Calculations on Te_Zn⁰ (site 2 of 2) in HgZnTe₂ (C222) (24-atom cell) with r2SCAN yield a calculated largest energy gap near the Fermi level of 0.276 eV and a calculated energy separation between the highest filled and lowest empty states of 0.276 eV.